Computed values

crystal, case, method, remark, C_Q(⁷¹Ga) [MHz]
amorphous In-Ga-Zn-O (In:Ga:Zn = 2:3:1), "Ga atom (bonded to 4 O; to 5 O without the defect; 1.99 Å from the defect) at an O vacancy (charge 0; the missing O was bonded to 1 In and 3 Ga; nearest metals In at 1.8 Å, Ga at 2.0 Å, Ga at 2.3 Å, Ga at 2.3 Å and Zn at 3.5 Å)", HSE06 on r2SCAN geometries, such values missed their lab check; a learned potential made the glass, -26.6
"indium gallium oxide (amorphous, 1 In per 5 Ga)", "Ga atom (bonded to 4 O at 1.86 to 1.91 Å), defect-free quenched configuration #1", r2SCAN with semicore states, such values missed their lab check; a learned potential made the glass, 13.4